Compound; Space group; Theory; Volume [A^3/atom]
HfZrIrGe; Pmmn, #59; DFT (PBE); 18.8